Computed values

DFT-PBEsol run on Au3Cu (#123), (110) face, film thickness 4.1 Å finished: surface formation energy = 1.3 J m⁻²
RPBE run on HfZr3 (P-6m2), (11-20) surface, 4.8 Å film finished: work function φ = 3.1 eV